With r2SCAN, we obtain for a neutral N vacancy in MgZr6N (P-1) (N-rich) a formation energy of 4.16 eV. Calculations on a neutral Se-site vacancy (V_Se) in InSb₃Se₆ (P2₁/m) (Se-rich) with HSE06+D3 yield a formation energy of 1.64 eV.